Formula & Symmetry & System & Theory & Result \\
\hline
YZrAs & I4/mmm & (100) surface, 6.1 Å film & HSE06 & density of states N(E) averaged over approximately E$_{F}$ ± 0.2 eV 0.887 states/eV per atom \\
GdHg & - & (110) thin film, thickness of about 13 Å, with substitution of the outermost Gd by Mn & r2SCAN & density of states N(E) averaged over approximately E$_{F}$ ± 0.2 eV 0.638 states/eV per atom; spin polarisation near the Fermi level -2.94 %; maximum local spin moment 7.343 Bohr magnetons \\